DFT results

Compound	Symmetry	Method	Calculated Eg^dir [eV]
CoMg2Se3	#36	r²SCAN+rVV10	1.75